Simulation summary

| Compound | System | Method | Remark | Result |
|---|---|---|---|---|
| CCHCHCHC adsorbed on Ru(0001) precovered with 3.9 N per nm² | 1.02 nm² cell | RPBE//rev-vdW-DF2 | the same calculation in rev-vdW-DF2 missed its lab check on clean surfaces; the layer rearranges into a higher form than its reference, and a lower one may exist; the search may have missed a lower arrangement of the layer | energy of formation from CH₄(g) and H₂(g) 6.62 eV; adsorption energy penalty vs. the clean surface (positive = weaker binding) 1.03 eV |
| atomic H adsorbed on Mo(321) precovered with 10.8 H per nm² | 1.67 nm² cell | optB88-vdW//rev-vdW-DF2 | the same calculation in rev-vdW-DF2 missed its lab check on clean surfaces | formation energy relative to H₂(g) -0.34 eV |